Compound	Symmetry	Case	Theory	Remark	Result
Ru$_4$FeGa$_5$(110) surface	P4/mmm	film thickness 8.4 Å	HSE06	-	average DOS within approximately ±0.2 eV of the Fermi level 0.373 states/eV per atom; spin polarisation of the electronic states near the Fermi level -12.05 %; max. atomic spin moment m$_s$ 3.054 Bohr magnetons
Ag$_2$CdSiSSe$_3$	Cm	-	r2SCAN+D3(BJ)-ATM	-	mean atomic volume 24.4 Å³ per atom
Sc$_2$ZrN$_3$(11$\bar{2}$0) surface	P$\bar{3}$m1	film thickness 9.5 Å	HSE06	-	average DOS within approximately ±0.2 eV of the Fermi level 0.202 states/eV per atom
Gd$_3$YO$_6$	R$\bar{3}$	N atom occupying an O lattice site (N$_{\mathrm{O}}$) (site 2 of 2), dopant: N, 8.33%	HSE06	-	calculated ε(lowest unoccupied) − ε(highest occupied) 2.317 eV; total spin moment m$_s$ of the cell 43 Bohr magnetons; max. atomic spin moment m$_s$ 6.947 Bohr magnetons
BaCdO$_2$(001) surface	Pnma	film thickness 17.9 Å	HSE06	-	average nearest-neighbour interatomic distance 2.301 Å; film thickness (nucleus to nucleus) 16.87 Å; shortest nearest-neighbor distance 2.081 Å
Fe$_6$Co$_2$PdNi$_3$	P2/m	Al atom occupying a Co lattice site (Al$_{\mathrm{Co}}$), site fraction 1/4	PBEsol	-	average DOS within approximately ±0.4 eV of the Fermi level 0.959 states/eV per atom; spin polarisation of the electronic states near the Fermi level -27.06 %; total spin moment m$_s$ of the cell 38.3 Bohr magnetons; max. atomic spin moment m$_s$ 2.607 Bohr magnetons
Pd$_5$Au	C2/m	-	r2SCAN	-	cell parameter a 4.829 Å; b lattice parameter 8.357 Å; c-axis lattice parameter 4.838 Å
Al5P3Sb2	Imm2	neutral Al-on-P antisite (site 2 of 2), 50-atom cell	AM05	doubtful: the moment doesn't fit the electron count, so bands are partly filled on this k-mesh	total spin moment m$_s$ of the cell 0.515 Bohr magnetons; max. atomic spin moment m$_s$ 0.048 Bohr magnetons
Fe$_9$S$_8$	Fm$\bar{3}$m	-	SevenNet-l3i5 (machine-learned potential)	-	mean atomic volume 14.0 Å³ per atom
Zr$_6$MnSi$_2$	P31m	neutral missing Si atom (v$_{\mathrm{Si}}$), supercell size: 27 atoms, reference: pure elements	PBEsol	-	formation enthalpy 3.60 eV
CrCo$_2$Ni$_9$	P4/mmm	W atom occupying a Cr lattice site (W$_{\mathrm{Cr}}$), site fraction 1/4	r2SCAN	-	average DOS within approximately ±0.4 eV of the Fermi level 1.060 states/eV per atom; spin polarisation of the electronic states near the Fermi level -46.68 %; total spin moment m$_s$ of the cell 42.32 Bohr magnetons; max. atomic spin moment m$_s$ 2.617 Bohr magnetons
Mg14MnGa	P-6m2	neutral N interstitial, 48-atom cell	HSE06	-	max. atomic spin moment m$_s$ 4.613 Bohr magnetons